| Crystal | Space group | Case | Theory | Remark | Heat of formation [eV/atom] | expt. |
|---|---|---|---|---|---|---|
| TiOBr | Pmmn | sheet, 1 layer | r2SCAN meta-GGA | doubtful: it includes the strain energy of another functional's geometry | -2.4 | - |
| triclinic Al3 Cd1 Ga1 O8 Zn1 | P-1, triclinic | - | RPBE | doubtful: it includes the strain energy of another functional's geometry | -2.0 | - |
| B2 RuSi | - | - | r2SCAN meta-GGA | - | -0.6 | RuSi (phase not stated): formation enthalpy = -84.098 kJ/mol, or -0.43581 eV/atom |
| orthorhombic Si2 Ti1 Zr1 | Pmn21, orthorhombic | - | r2SCAN meta-GGA | doubtful: it includes the strain energy of another functional's geometry | -0.9 | - |
| trigonal As4 Ga1 In3 | P3m1, trigonal | - | DFT (PBEsol) | - | -0.2 | - |
| trigonal N3 V2 Zr1 | P-3m1, trigonal | - | DFT (PBEsol) | - | -1.4 | - |
| trigonal Cd3 Hg3 S3 Se1 Te2 | P31m, trigonal | - | RPBE | - | -0.4 | - |
| trigonal Al6 As2 P1 Sb3 | P31m, trigonal | - | DFT (PBE) | - | -0.3 | - |